DFT results

[r2SCAN meta-GGA] Cu2(AsO4)F (#15): cell volume per atom = 12.2 Å^3/atom
[r2SCAN+U] Sr2NiIrO6 (#87): net spin moment = 0.00 μB per atom
[DFT (PBE)] U3Fe4Ge4 (Immm): formation energy from the elements = -0.25 eV/atom
[HSE06+D3] SrGeOSe2 (#19): cell volume per atom = 22.8 Å^3/atom